DFT results

formula, symmetry, functional, remark, average volume per atom [Å³/atom]
potassium lanthanum ruthenium oxide KLaRu₂O₆, "I4̄2m, No. 121", PBEsol, doubtful, 11.9